Computed values

1. PSG with a 1:8 P:Si atomic ratio (modeled as Si32P4O74), reaction P-O + CH3OH → P-OCH3 + H-O of one molecule with one P-O bond, product of attack on a representative 1.58 Å P–O bond, attacked P initially coordinated by 4 O, leaving O by 2 P at 132° to that bond: r2SCAN+rVV10 (remark: the glass is a bond-switching model) separation between the P under attack and the departing O 3.55 Å, P(attacked)–O(molecule) distance 1.56 Å, separation between the incoming molecule's O and the transferred H 3.72 Å, distance between the leaving-group oxygen and the transferring hydrogen 1.02 Å